Q: What does B2GP-PLYP-D3(BJ)//ωB97X-D3(BJ) give for the gas-phase DEA reaction SnOCl + e⁻ → SnCl + O⁻ (remark: not checked against measurements)?
A: The 0 K thermochemical limit for the reaction is 1.92 eV.

Task: estimate the PBEsol on HSE06 geometries result for the N_O defect in α-quartz silicon dioxide [No. 154] (charge 0, spin 1/2, about C1 symmetry, nucleus: O with 2 Si at 1.61 Å, 2.79 Å from the atom with the most spin).
Answer: ¹⁷O A_iso 1.38 MHz, axial component of the ¹⁷O hyperfine tensor, (A∥ − A_iso)/2 -1.01 MHz, CQ(¹⁷O) -5.04 MHz and integrated spin magnetization in the atom's Voronoi volume 0.004 electrons

Q: What does r2SCAN on r2SCAN+rVV10 geometries give for one Kr atom in PSG with a cation fraction P/(P + Si) of 1/9 (model Si₃₂P₄O₇₄) (most stable site in a single supercell, center 3.02 Å from the nearest unperturbed host atom, shortest guest–host distance d(Kr–O) = 3.21 Å) (remark: not checked against measurements; the glass is a bond-switching model)?
A: The solution energy E_sol (gas-phase reference, negative = bound) is 0.04 eV.

Q: What does r2SCAN meta-GGA give for a Zn atom (neighbours O at 1.91, 1.98, 2.29 and 2.30 Å; H at 1.78 Å; nearest metal Ga at 2.87 Å; 1.78 Å from the defect) at an O vacancy holding one H (charge 0; as H on metal; the missing O was bonded to 1 Ga and 2 Zn; nearest metals Ga at 1.8 Å, Zn at 1.9 Å, Zn at 2.1 Å, Zn at 3.2 Å and Zn at 3.2 Å) in non-crystalline In–Ga–Zn oxide with [In]:[Ga]:[Zn] = 1:1:4 (remark: a learned potential made the glass; this form is never the stable one in HSE06)?
A: The s-projected atomic spin population (PAW sphere) is 0.003 electrons, the atomic p spin population (PAW sphere) is 0.007 electrons and the l = 2 spin population in the atom's PAW augmentation sphere is 0.006 electrons.

Q: What does LDA on r2SCAN+rVV10 geometries give for a Wulff-shaped particle of tetragonal (P42/nmc) HfO2 (bare, from bulk and surface energies alone) (remark: the same calculation in r2SCAN+rVV10 missed its lab check; rough under about 2 nm)?
A: The equivalent sphere diameter below which it is more stable than the monoclinic (P21/c) phase (at that phase's density) is 0.86 nm.

Task: estimate the LAK on r2SCAN geometries result for an O atom (bonded to 1 In, 1 Ga and 2 Zn; 3.38 Å from the defect) at interstitial H (charge -1; as a hydroxyl; nearest metals In at 2.4 Å, In at 2.5 Å, Ga at 2.6 Å, Zn at 2.7 Å and Zn at 2.8 Å) in non-crystalline In–Ga–Zn oxide with [In]:[Ga]:[Zn] = 3:1:2 (remark: such values missed their lab check; a learned potential made the glass; metals trap two of the electrons, and in HSE06 such forms are almost never as stable as charge +1).
Answer: ¹⁷O quadrupole coupling C_Q (eQV_zz/h) 2.79 MHz

Q: What does HSE06 hybrid DFT give for an Oᵢ-Oᵢ pair in α-aluminum oxide [No. 167] (charge -1, spin 1/2, about C1 symmetry, nucleus: O with 4 Al at 1.81 to 2.03 Å, 4.05 Å from the atom with the most spin) (remark: this charge is never the stable one)?
A: The ¹⁷O A_iso is -24.6 MHz, the axial component of the ¹⁷O hyperfine tensor, (A∥ − A_iso)/2 is -6.61 MHz, the CQ(¹⁷O) is 1.93 MHz, the asymmetry parameter η is 0.72, the integrated spin magnetization in the atom's Voronoi volume is 0.036 electrons and the s-projected spin magnetization within the atom's PAW sphere is 0.003 electrons.

Task: estimate the PBE0-D3(BJ)//ωB97X-D3(BJ) result for the fragmentation of an isolated SiF(OH)₃ molecule into SiF(OH)₂⁻ and OH upon electron attachment (remark: not checked against measurements).
Answer: 0 K thermochemical limit for the reaction 4.12 eV

Task: estimate the ωB97M-V//ωB97X-D3(BJ) result for gaseous BaBr (name: barium monobromide).
Answer: Ba 6s contribution to the orbital occupied by the extra electron at the optimized anion geometry 88 %, proportion of the added electron's orbital lying outside the occupied shells of the free atoms at the optimized anion geometry 10 % and √⟨r²⟩ of the excess-electron orbital at the anion's equilibrium structure 3.3 Å

Task: estimate the HSE06 (relaxed in HSE06) result for the O-site Cl dopant in low-density a-InGaZnO₄ (5.24 g/cc) (site: O, original bond lengths: O–Zn 1.99 and 2.00 Å, O–In 2.05 and 2.16 Å) (remark: a learned potential made the glass; not checked against measurements; one site in one model; includes a lasting rearrangement of the glass).
Answer: reaction energy Er for occupying the vacant O site from ½Cl₂ (charge state going from 0 to +1, electron chemical potential at the CBM, negative if downhill) -1.83 eV and reaction energy Er for occupying the vacant O site from ½Cl₂ (charge state going from +2 to +1, electron chemical potential at the CBM, negative if downhill) -2.38 eV

Task: estimate the rev-vdW-DF2//r2SCAN+rVV10 result for the reaction Co* + PF3(g) → Co(PF3)* at the added Co atom (originally bonded to 3 Co) on Co(0001) with an adatom (cell area 1.31 nm²) (remark: not checked against measurements; a state may be metastable).
Answer: reaction energy for uptake of the ligand -1.03 eV

Task: estimate the optB88-vdW//rev-vdW-DF2 result for H₂ on Mo(110) precovered with 1.1 ethylbenzene molecules per nm² (1.75 nm² cell, PhEt: ethylbenzene) (remark: the same calculation in rev-vdW-DF2 missed its lab check on clean surfaces; it may split as it lands; the clean surface's cell may differ in width).
Answer: ΔE_ads relative to the clean surface (positive = weaker adsorption) 0.01 eV

Task: estimate the r2SCAN+rVV10 result for wurtzite AlN with Mg on 8.33% of the cation sites and Si on 8.33% of the cation sites ((0001) film at -3% biaxial strain, one quasi-random Al40Mg4Si4N48 cell) (remark: this method missed its lab check).
Answer: εxx^∞ (x ⊥ c) 4.15 and high-frequency dielectric constant parallel to the c axis 4.43

Task: estimate the PBE0-D3(BJ)/SMD//B3LYP-D4 result for the aqueous cleavage of the Si-O bond of Si(C2H5)(OH)2-OSiH3 (a cluster model of a low-k film or a silane's monolayer) by F⁻ (plus 3 explicit H2O, etchant conc. 1 M, proceeding associatively) (remark: this method missed its lab check).
Answer: largest free energy barrier at 25 °C measured from the reactants or any preceding minimum 72.3 kJ/mol and log₁₀(k_TST/s⁻¹) per bond (25 °C, [etchant] = 1 M) 0.1

Q: What does LAK + Boltzmann transport with a constant mean free path give for Co₂Al₉ [No. 14] (r2SCAN-relaxed structure, a < b < c) (remark: not checked against measurements)?
A: The transverse Lorentz-force magnetoresistance Δρ/ρ (mean over three axes, B × MFP = 100 T nm) is 3.0 %, the transverse Lorentz-force magnetoresistance Δρ/ρ (mean over three axes, B × MFP = 1000 T nm) is 64 %, the ordinary (orbital) longitudinal magnetoresistance averaged over three axes at a field–mean-free-path product of 100 T nm is 1.5 % and the ordinary (orbital) longitudinal magnetoresistance averaged over three axes at a field–mean-free-path product of 1000 T nm is 29 %.

Q: What does PBE0-D3(BJ) give for gaseous Ru(C6H6)(chd) (chd: 1,3-cyclohexadiene)?
A: The d_min(Ru-C), centre to ligand is 2.120 Å, the length of the longest bond between the Ru center and a ligand C atom is 2.227 Å, the partial charge on the central Ru from intrinsic atomic orbitals is 0.58 e and the q_Bader of the central Ru is 0.62 e.

Task: estimate the harmonic transition-state theory on r2SCAN+rVV10//rev-vdW-DF2 result for the reaction CH3C(CH3)O* → CH3CCH3* + O* on Al-terminated γ-TiAl(110) (remark: the same calculation in rev-vdW-DF2 missed its lab check on barriers; a lower minimum than the products' lies just after the saddle; the slab's lower magnetic state isn't used).
Answer: log10 of the backward rate constant in site⁻¹ s⁻¹ at 300 °C and unit coverages 3.8

Q: What does r2SCAN meta-GGA give for an O atom (neighbours In at 2.06 Å (which has 5 O), In at 2.09 Å (5 O), In at 2.15 Å (5 O)) in amorphous In-Ga-Zn oxide (In:Ga:Zn = 3:1:1) (defect-free, quenched sample 1) (remark: not checked against measurements; a learned potential made the glass)?
A: The O 1s binding energy shift in the initial-state approximation, relative to the O mean in the pristine film is -0.03 eV.

Task: estimate the r2SCAN-D4//PBE0-D3(BJ) result for the gas-phase reaction WOCl4 + SiH4 → W(O)HCl3 + SiH3Cl (remark: not checked against measurements).
Answer: molar enthalpy of reaction, Δ_rH_m, at 298 K 0.0 kJ/mol

Task: estimate the DFT (PBEsol) result for the Sb_Rh defect in rhodium metal (remark: this method missed its lab check).
Answer: elastic dipole P, with Pij = P δij (positive for expansion of the host) 10.1 eV

Q: What does r2SCAN+rVV10 give for an isolated slab with 8 metal-atom layers built from bulk P42/nmc ZrO₂ in the (100) orientation (indexed with a = 3.6 Å, b = 3.6 Å, c = 5.2 Å, coverage of 2 H₂O per 37 Å² on each surface) (remark: not checked against measurements)?
A: The percentage change from bulk in the separation of cation layers 1 and 2 (labelled from the surface inwards, mean of upper and lower faces) is -16.4 %, the percentage change from bulk in the separation of cation layers 2 and 3 (labelled from the surface inwards, mean of upper and lower faces) is 11.9 %, the percentage change from bulk in the separation of cation layers 3 and 4 (labelled from the surface inwards, mean of upper and lower faces) is -6.5 % and the percentage change from bulk in the separation of cation layers 4 and 5 (labelled from the surface inwards, mean of upper and lower faces) is 6.0 %.

Task: estimate the ωB97X-D3(BJ) result for the product complex of the gas-phase ligand exchange Ir(acac)(cod) + AlH3 → IrH(cod) + AlH2(acac) (singlet; acac: acetylacetonate, cod: 1,5-cyclooctadiene).
Answer: Ir-O bond length (bond that breaks during the reaction) 3.43 Å, Ir-O MBO (bond broken on reaction) 0.00, Al-H bond length (bond that breaks during the reaction) 2.03 Å, Al-H MBO (bond broken on reaction) 0.25, Ir–H distance (bond formed in the reaction) 1.66 Å and iridium-hydrogen bond order from Mayer analysis for the bond that the reaction forms 0.68

Task: estimate the rev-vdW-DF2//r2SCAN+rVV10 result for the reaction Si-H* + HfCpCl3 → Si-Cl* + HfH(C5H5)Cl2 (HfCpCl3 = trichloro(cyclopentadienyl)hafnium) on Si(100)-(2×1), with one H on each dimer atom (1.18 nm² cell) (remark: r2SCAN+rVV10 missed its lab check on barriers).
Answer: activation energy Ea referenced to the adsorbed state 1.14 eV and transition-state energy relative to the separated reactants 0.68 eV

Task: estimate the harmonic transition-state theory on rev-vdW-DF2 result for CH₃CH₂C* dissociation into CH₃CHC* + H* on ScSi(010) (Sc/Si termination, c < a < b setting) (remark: this method missed its lab check on barriers; the program warned about an electronic state).
Answer: log10 of the forward rate coefficient in s⁻¹ at 200 °C 7.2, log10 of the forward rate coefficient in s⁻¹ at 300 °C 8.2 and log10 of the forward rate coefficient in s⁻¹ at 400 °C 9.0